{"formula": "B1 SrSe", "case": "-2.4% uniaxial deformation along [110], cell otherwise fixed", "xc": "revPBE", "remark": "doubtful", "electron effective mass [electron masses]": 0.40}
{"formula": "trigonal ordered Sc0.5In0.5N", "sg": "P3m1, #156", "xc": "r2SCAN+SOC", "electron effective mass [electron masses]": 0.22}
{"formula": "rhombohedral ordered Sc0.5Ga0.25Al0.25N", "sg": "R3m, #160", "xc": "TPSS", "electron effective mass [electron masses]": 0.38}
{"formula": "K3AuO", "sg": "Pm-3m", "case": "-0.5% biaxial strain in the (001) plane", "xc": "PBEsol+D3", "remark": "doubtful", "electron effective mass [electron masses]": 0.30}
{"formula": "Li2PdO2", "sg": "Immm", "case": "-2.25% uniaxial strain along [010], other dimensions held", "xc": "LAK", "electron effective mass [electron masses]": 0.95}
{"formula": "tetragonal AlGa2P2As", "sg": "I-4m2, #119", "xc": "DFT (PBEsol)", "electron effective mass [electron masses]": 0.14}
{"formula": "rhombohedral LiYTe2 (lithium yttrium telluride)", "sg": "R-3m, #166", "xc": "r2SCAN+rVV10", "electron effective mass [electron masses]": 0.39}
{"formula": "rock-salt BaTe", "sg": "Fm-3m", "case": "+2% biaxial strain in the (001) plane", "xc": "revPBE", "remark": "doubtful", "electron effective mass [electron masses]": 0.29}
{"formula": "zinc blende BAs", "case": "under biaxial strain of -1.5% in the (001) plane", "xc": "DFT (PBEsol)", "electron effective mass [electron masses]": 0.29}
{"formula": "tetragonal Zn2HgSSe2", "sg": "I-4m2, #119", "xc": "mBJ", "electron effective mass [electron masses]": 0.17}
{"formula": "tetragonal BeZnS2 (beryllium zinc sulfide)", "sg": "P-4m2, #115", "case": "-0.5% strain applied along the [100] axis", "xc": "DFT (PBE)", "electron effective mass [electron masses]": 0.43}
{"formula": "Sc2AlN3", "sg": "I4/mmm", "xc": "TPSS", "remark": "doubtful: the gap is so narrow that the bands may be inverted", "electron effective mass [electron masses]": 0.21}